{"formula": "ordered KO3Br0.5Cl0.5", "sg": "R3m", "xc": "r2SCAN", "remark": "doubtful", "energy of formation [eV per atom]": -0.8}